crystal, space group, case, functional, remark, result
GaO6SbSr2, Fm-3m, "(110) biaxial strain, ε = +2%", rSCAN, doubtful, hole mass (harmonic mean over directions) 1.012 m_e
Ga2SeS, P-6m2, -, PBE+D3(BJ), -, volume 23 Å³ per atom
Y4MnCuTi2O12, P-1, -, PBE, -, longest distance from Mn to its first shell of neighbours 2.274 Å
BeMnN2, P6_3/mmc, -, MACE-MPA-0 (machine-learned potential), -, energy of formation -0.3 eV per atom
Ba3Mn2S8, R-3m, -, PBEsol, not the ground state, energy of formation -1.2 eV per atom
Ge2O6Sn, C2, "P1 ordered phase, 33% dissimilar pairs", PBE, -, volume 16 Å³ per atom
BInNP, P3m1, -, PBEsol, -, lowest optical phonon at the zone centre (negative if imaginary) 127.6 cm⁻¹
CdSSeZn, R3m, -, PBE, -, energy of formation -0.6 eV per atom